Task: estimate the rVV10 result for ZrV2S4Se2 (P-3m1).
Answer: elastic constant C13 17.02 GPa, elastic constant C33 42.98 GPa, elastic constant C44 13.02 GPa, largest spin moment on one atom 1.115 μB and Poisson's ratio (Hill average) 0.259

Q: What does GGA-PBEsol give for SrCuSb (P-6m2)?
A: The elastic constant C13 is 21.23 GPa, the elastic constant C33 is 82.42 GPa, the elastic constant C44 is 26.73 GPa, the Drude plasma energy (mean over directions) is 2.269 eV, the Drude plasma energy (in the basal plane) is 2.505 eV and the Drude plasma energy (along c) is 1.702 eV.

Q: What does GGA-PBEsol give for LiCd2GaS4 (I-42m)?
A: The elastic constant C13 is 45.79 GPa, the elastic constant C33 is 66.08 GPa, the elastic constant C44 is 29.23 GPa, the Poisson's ratio (Hill average) is 0.336, the longitudinal speed of sound in a polycrystal is 4.391 km/s and the transverse speed of sound in a polycrystal is 2.185 km/s.

Q: What does GGA-PBEsol give for LiMg2NTe (P4/mmm)?
A: The elastic constant C13 is 40.57 GPa, the elastic constant C33 is 100.9 GPa, the elastic constant C44 is 60.62 GPa, the Poisson's ratio (Hill average) is 0.190, the longitudinal speed of sound in a polycrystal is 5.938 km/s and the transverse speed of sound in a polycrystal is 3.673 km/s.

Q: What does AM05 give for Ag2TeI4 (I4/m)?
A: The elastic constant C13 is 1.92 GPa, the elastic constant C33 is 14.97 GPa, the elastic constant C44 is 4.15 GPa, the Poisson's ratio (Hill average) is -0.038, the longitudinal speed of sound in a polycrystal is 1.280 km/s and the transverse speed of sound in a polycrystal is 0.921 km/s.

Task: estimate the DFT-LDA result for AgAl3As2Se2 (P-4m2).
Answer: elastic constant C13 59.09 GPa, elastic constant C33 99.62 GPa, elastic constant C44 31.03 GPa, Poisson's ratio (Hill average) 0.333, longitudinal speed of sound in a polycrystal 4.894 km/s and transverse speed of sound in a polycrystal 2.449 km/s

Q: What does r²SCAN give for MgNi2Al (P4/mmm)?
A: The elastic constant C13 is 114.5 GPa, the elastic constant C33 is 175.4 GPa, the elastic constant C44 is 103.6 GPa, the Poisson's ratio (Hill average) is 0.304, the longitudinal speed of sound in a polycrystal is 6.215 km/s and the transverse speed of sound in a polycrystal is 3.301 km/s.

Q: What does GGA-PBEsol give for CdHfN2 (I4_1/amd)?
A: The elastic constant C13 is 136.0 GPa, the elastic constant C33 is 193.4 GPa, the elastic constant C44 is 100.7 GPa, the Poisson's ratio (Hill average) is 0.291, the longitudinal speed of sound in a polycrystal is 5.400 km/s and the transverse speed of sound in a polycrystal is 2.929 km/s.

Task: estimate the GGA-PBEsol result for ZrAl2Mn3 (P4/mmm) (remark: doubtful: it relaxed to a cell whose proportions differ from the given one's by over 8%).
Answer: elastic constant C13 102.2 GPa, elastic constant C33 265.9 GPa, elastic constant C44 71.33 GPa, largest spin moment on one atom 1.949 μB and Poisson's ratio (Hill average) 0.326

Q: What does GGA-PBEsol give for HfTiWSn (P4mm)?
A: The elastic constant C13 is 121.9 GPa, the elastic constant C33 is 206.4 GPa, the elastic constant C44 is 81.34 GPa, the Drude plasma energy (mean over directions) is 3.514 eV, the Drude plasma energy (in the basal plane) is 3.377 eV and the Drude plasma energy (along c) is 3.773 eV.

Q: What does GGA-PBEsol give for YTlSnI6 (P312)?
A: The elastic constant C13 is 10.20 GPa, the elastic constant C33 is 14.50 GPa, the elastic constant C44 is 5.93 GPa, the Poisson's ratio (Hill average) is 0.357, the longitudinal speed of sound in a polycrystal is 2.011 km/s and the transverse speed of sound in a polycrystal is 0.949 km/s.

Task: estimate the GGA-PBEsol result for ZrGeC2 (P3m1).
Answer: elastic constant C13 111.2 GPa, elastic constant C33 214.7 GPa, elastic constant C44 36.33 GPa, Poisson's ratio (Hill average) 0.338, longitudinal speed of sound in a polycrystal 6.323 km/s and transverse speed of sound in a polycrystal 3.131 km/s